The (B_Ga–As_N) defect complex in wurtzite gallium nitride (charge state +2) was studied in DFT-r2SCAN, where its Bader charge of Ga (mean over 2 atoms 3.2 Å from the defect's centre) equals 1.62 e, its Bader charge of N (one atom 3.2 Å from the defect's centre) equals -1.60 e, its Bader charge of Ga (one atom 3.5 Å from the defect's centre) equals 1.62 e, its Bader charge of N (one atom 3.6 Å from the defect's centre) equals -1.60 e, its Bader charge of Ga (one atom 3.6 Å from the defect's centre) equals 1.62 e and its Bader charge of Ga (one atom 3.8 Å from the defect's centre) equals 1.62 e.